Calculated properties

HSE06 on r2SCAN geometries predicts that Si in P63/mmc (hexagonal-diamond structure, in shear on (10-10) along [-12-10], other stresses relaxed) (remark: on a coarse k-mesh that may miss the band edges) has a band gap at the r2SCAN maximum stress of 0.00 eV.
HSE06 on r2SCAN geometries predicts that LiNbO3 in R3c (LiNbO3-type structure, in biaxial tension in (11-20), equal strains in the plane, free along its normal) (remark: past the first instability in r2SCAN; on a coarse k-mesh that may miss the band edges) has a band gap at the r2SCAN maximum stress of 4.60 eV.